DFT results

According to LC-ωPBE, antifluorite Mg2Si (ε_biax = +1% in the (001) plane) has a calculated E_g (direct) of 6.757 eV. In experiments on unstrained Mg2Si (Fm-3m), the smallest direct gap is 2.17 eV.
At the PBEsol level, VAg2PO6 (space group C2/m) (under biaxial strain of +2% in the (010) plane, other dimensions fixed) shows a calculated E_g (direct) of 1.546 eV.
According to HSE06, Al2CO (space group I-42d) has a calculated E_g (direct) of 3.302 eV and a directionally averaged hole effective mass (harmonic mean) of 1.219 m_0.
At the SOGGA level, SnMgO3 (space group Pnma) shows a calculated E_g (direct) of 2.326 eV.
At the M05-2X level, ordered Sc0.75Al0.25N (space group Cmmm) (ε_biax = -1.5% in the (001) plane) shows a calculated E_g (direct) of 4.041 eV.
According to WC, Cs3K2AuSb2 (space group R-3m) (-1.2% biaxial strain in the (0001) plane) has a calculated E_g (direct) of 1.382 eV.
According to PBEsol, GaAl3In2As4P2 (space group Cm) (at 3 gigapascals) has a calculated E_g (direct) of 0.727 eV.
According to PBE0, wurtzite CdO (uniaxial [1-100] strain of -1%) has a calculated E_g (direct) of 1.750 eV. Experiment gives CdO (Fm-3m) a smallest direct gap of 2.29 eV (polycrystal, Burstein-shifted, degenerate n-type, 0.9-1.6e20 electrons per cm3, photocurrent quantum-yield spectra).
At the N12-SX level, ordered In0.8Ga0.2P0.8Sb0.2 (space group Imm2) shows a calculated E_g (direct) of 0.953 eV.
At the r2SCAN+rVV10 level, F (space group C2/m) (at 1.5 gigapascals) shows a calculated E_g (direct) of 2.824 eV.
At the HSE06 level, AlB2N3 (space group Cm) (at 5 gigapascals) shows a calculated E_g (direct) of 4.616 eV.
According to N12-SX, ordered Hg0.5Cd0.5S0.5Se0.5 (space group P63mc) has a calculated E_g (direct) of 0.773 eV.